First-principles data

With DFT (PBEsol), we obtain for GeSi in P6_3/mmc a lattice parameter a of 3.913 Å, a c-axis length of 12.81 Å, a volumetric mass density of 3.940 g/cm^3 and a mean nearest-neighbour distance of 2.368 Å.
With DFT (PBE), we obtain for CdTe2Zn in R3m (-1% uniaxial strain along [11-20]) a lattice parameter a of 4.520 Å, a c-axis length of 22.32 Å, a volumetric mass density of 5.500 g/cm^3, a mean nearest-neighbour distance of 2.723 Å, a smallest first-neighbour distance of tellurium of 2.673 Å and a maximum first-shell Te–neighbour separation r_max of 2.852 Å.
With DFT (r2SCAN), we obtain for Sr2RuFeO6 in Fm-3m a lattice parameter a of 7.860 Å, a volumetric mass density of 5.857 g/cm^3 and a mean nearest-neighbour distance of 2.117 Å.
Calculations on Ba2O6TiZr in P4/mmm (+1.5% biaxial strain in the (001) plane) with DFT (PBE) yield a lattice parameter a of 5.904 Å, a c-axis length of 4.113 Å, a volumetric mass density of 5.903 g/cm^3, a mean nearest-neighbour distance of 2.216 Å, a smallest first-neighbour distance of barium of 2.931 Å and a maximum first-shell Ba–neighbour separation r_max of 2.952 Å.